Computed values

Formula & Space group & System & Method & Remark & Electronic density of states near the Fermi level (within about 0.4 eV) [states/eV per atom] \\
\hline
orthorhombic In$_{4}$GaAlSb$_{6}$ & Pmm2, no. 25 & Cd replacing In (site 2 of 4), 1 in every 8 substituted & PBEsol & - & 0.418 \\
orthorhombic Ru$_{7}$IrSi$_{8}$ & Fmmm, no. 69 & neutral Ru vacancy (site 2 of 3), simulation box of 32 atoms & TASK & doubtful & 0.153 \\
orthorhombic Ti$_{4}$ZnN$_{2}$ & Cmcm, no. 63 & - & SG4 & - & 0.474 \\
tetragonal Pt$_{9}$AlSn$_{2}$ & P4/mmm, no. 123 & neutral Sn vacancy, simulation box of 24 atoms & r2SCAN+rVV10+SOC & - & 0.605 \\
tetragonal Sr$_{4}$Mg$_{3}$Al & P4/mmm, no. 123 & neutral Mg vacancy (8-fold site), simulation box of 32 atoms & r2SCAN+SOC & - & 0.736 \\
hexagonal Mg$_{3}$Y$_{3}$Au$_{2}$Ga & P$\bar{6}$2m, no. 189 & neutral antisite Au on the Y sublattice, simulation box of 27 atoms & r2SCAN+SOC & - & 0.568 \\
cubic Ca$_{6}$Mg$_{2}$N & Fm$\bar{3}$m, no. 225 & - & r2SCAN+D4 & - & 0.751 \\
tetragonal Ba$_{4}$ZnIn$_{2}$ & I4/mmm, no. 139 & Ga replacing In, 1 in every 8 substituted & optB88-vdW & - & 0.918 \\
trigonal SrInAlGe$_{2}$ & P3m1, no. 156 & Ga replacing Al, 1 in every 9 substituted & rev-vdW-DF2 & - & 0.152 \\
TiV2Ir & P42/mmc & - & LDA & - & 0.871 \\
monoclinic Mg$_{5}$Rh$_{6}$Cu & C2/m, no. 12 & Pd replacing Rh (next to 2 Cu, 6 Mg and 6 Rh), 1 in every 12 substituted & r2SCAN+rVV10 & - & 0.727 \\
LaAu9Zn3 & P-1 & neutral Au interstitial, 26-atom cell & r2SCAN+SOC & - & 0.326 \\
rhombohedral YRhAl$_{4}$Ge$_{2}$ & R$\bar{3}$m, no. 166 & neutral antisite Rh on the Ge sublattice, simulation box of 32 atoms & LDA & - & 0.322 \\
hexagonal La$_{2}$Cu$_{6}$P$_{3}$ & P$\bar{6}$2m, no. 189 & - & r²SCAN & - & 0.399 \\
tetragonal ordered CdSn$_{0.5}$Ge$_{0.5}$As$_{2}$ & I$\bar{4}$2m, no. 121 & - & PBEsol & - & 0.162 \\
tetragonal Sc$_{2}$FeAl$_{4}$Si$_{2}$ & I4/mmm, no. 139 & neutral Al vacancy, simulation box of 36 atoms & r2SCAN-L & - & 0.455 \\
L12 Ni$_{3}$Ge & - & - & HSEsol & - & 0.421 \\
Ta3B2 & P4/mbm & Ag substituting for Ta (6-fold site), 1 in 24 & r²SCAN & - & 0.292 \\
hexagonal Pt$_{2}$Sn$_{3}$ & P6$_{3}$/mmc, no. 194 & Al replacing Sn (10-fold site), 16.7% Al doping & r2SCAN+rVV10 & - & 0.279 \\
tetragonal In$_{9}$Sn$_{2}$Bi & P4/mmm, no. 123 & neutral In vacancy (site 1 of 4), simulation box of 24 atoms & HSE06 & - & 0.490 \\
trigonal ZrPt$_{3}$S$_{2}$Se$_{6}$ & P3m1, no. 156 & neutral antisite S on the Se sublattice (site 1 of 6), simulation box of 36 atoms & r2SCAN+D3(BJ) & - & 0.126 \\
tetragonal BaRhPtIn$_{2}$ & P4/nmm, no. 129 & neutral Ba vacancy, simulation box of 30 atoms & MS1 & - & 0.469 \\
tetragonal TiAg$_{2}$Al$_{9}$ & P4/mmm, no. 123 & - & r²SCAN & - & 0.395 \\
monoclinic Pt$_{5}$PdTe$_{12}$ & C2/m, no. 12 & - & vdW-DF3-opt2 & - & 0.396 \\